Compound	Symmetry	Method	Calculated energy band gap [eV]
LiBF4	Cmcm	HSE06	11.33